Computed values

Q: What does transition-state theory on ωB97M-V//r2SCAN+rVV10 give for the reaction C2H5O* + H2 → EtOH + H* at a full inhibitor layer of ethanol (bound by EtOH + OH* → C2H5O* + H2O; 3.4 per nm²) on amorphous SiO2 with 4.1 OH per 100 Å² of surface (cell footprint 1.45 nm², gas pressure set to 10 Pa) (remark: r2SCAN+rVV10 missed its lab check on layers' densities and losses; one patch of a glass that a learned potential made; the slab has a lower form)?
A: The Arrhenius-form activation energy for release of the gaseous product from the surface at 250 °C is 0.39 eV and the log10 of the desorption rate constant of the gaseous product in s⁻¹ at 250 °C is 12.2.